Calculated properties

TiFe2Si in Fm-3m, elements: Fe and Ti / DFT-r2SCAN / lowest Fe–Ti antisite pair formation energy: 3.19 eV